We ran r2SCAN on Hf3TiN4 (Pm-3m) (+1.5% uniaxial strain along [111]) and found that its cell length a is 4.469 Å, its ρ_calc is 11.90 g/cm³, its average nearest-neighbor distance ⟨d_NN⟩ is 2.235 Å, its shortest bond length from Ti to its first coordination sphere is 2.235 Å, its longest Ti bond length in the first coordination shell is 2.235 Å and its average lateral strain is -0.433 %.
We ran PBEsol on GeSi2O6 (C2) and found that its cell length a is 8.658 Å, its unit cell dimension b is 4.922 Å, its c-axis length is 5.522 Å, its ρ_calc is 3.173 g/cm³, its average nearest-neighbor distance ⟨d_NN⟩ is 1.650 Å and its lattice angle β of the conventional cell is 90.65 °.
When La2FeAlO6 (P4/mmm) (pressurized to 10 GPa) is calculated with PBE, the cell length a is 3.760 Å, the c-axis length is 7.582 Å, the ρ_calc is 7.074 g/cm³, the average nearest-neighbor distance ⟨d_NN⟩ is 2.031 Å, the shortest bond length from Al to its first coordination sphere is 1.864 Å and the longest Al bond length in the first coordination shell is 1.880 Å.
We ran PBEsol on ZrTa7C8 (I4/mmm) ((001)-plane biaxial strain: -1.2%) and found that its cell length a is 4.418 Å, its c-axis length is 17.92 Å, its ρ_calc is 13.80 g/cm³, its average nearest-neighbor distance ⟨d_NN⟩ is 2.209 Å, its shortest bond length from Ta to its first coordination sphere is 2.209 Å and its longest Ta bond length in the first coordination shell is 2.255 Å.
When GeSc2SeTe3 (Imm2) (+3% uniaxial strain along [001]) is calculated with PBEsol, the cell length a is 5.677 Å, the unit cell dimension b is 5.716 Å, the c-axis length is 11.80 Å, the ρ_calc is 5.415 g/cm³, the average nearest-neighbor distance ⟨d_NN⟩ is 2.785 Å and the shortest bond length from Se to its first coordination sphere is 2.683 Å.
When SnPtS4 (Imma) is calculated with PBEsol, the cell length a is 7.107 Å, the unit cell dimension b is 7.314 Å, the c-axis length is 10.10 Å, the ρ_calc is 5.591 g/cm³, the average nearest-neighbor distance ⟨d_NN⟩ is 2.411 Å and the shortest bond length from Sn to its first coordination sphere is 2.552 Å.
When zinc(II) sulfide (ZnS) (P3m1) is calculated with PBEsol, the cell length a is 3.787 Å, the c-axis length is 43.35 Å, the ρ_calc is 4.206 g/cm³, the average nearest-neighbor distance ⟨d_NN⟩ is 2.320 Å, the shortest bond length from Zn to its first coordination sphere is 2.319 Å and the longest Zn bond length in the first coordination shell is 2.325 Å. In the lab, ZnS (α (hexagonal), P63mc) shows a density of 4.09 g/cm³ (theoretical density).
When Cd2Zn2S3Te (P3m1) is calculated with PBE, the cell length a is 4.119 Å, the c-axis length is 13.78 Å, the ρ_calc is 4.750 g/cm³ and the average nearest-neighbor distance ⟨d_NN⟩ is 2.493 Å.